First-principles data

DFT-r2SCAN run on NiZr3O in Cmcm finished: elongation of the equilibrium shape = 1.03, flatness of the equilibrium shape = 1.18, share of the equilibrium shape on its main form of face = 24.7 %, mean surface energy of the equilibrium shape = 1.80 J/m², formation energy of a 5 nm particle = -1.168 eV per atom, sphericity of the equilibrium shape = 0.94